DFT results

Task: estimate the AM05 result for ScAlN2 (space group P-4m2) (remark: doubtful: it includes the strain energy of another functional's geometry).
Answer: alloy formation enthalpy from the F-43m parent compounds AlN and ScN 100.9 meV/atom